Simulation summary

When a (100) slab of ordered Mg0.8Zn0.2O in C2/m (slab thickness = 4.3 Å) is calculated with r2SCAN+rVV10, the electron affinity is 3.6 eV. We ran PBEsol on a (11-20) slab of wurtzite MgTe in P6_3mc (slab thickness = 13.7 Å) and found that its electron affinity is 3.3 eV. When a free-standing 2D crystal of Mo2 S2 Se1 Te1 in Cm (2-layer slab) is calculated with HSE06@PBE (remark: doubtful), the electron affinity is 3.1 eV. When a (0001) surface slab of N4 Si3 (~7 Å thick, outermost N replaced by P) is calculated with LDA, the electron affinity is 4.6 eV.